Calculated properties

[r²SCAN+rVV10] monoclinic SbXeF7 (space group P2_1/c): E_f = -1.89 eV atom⁻¹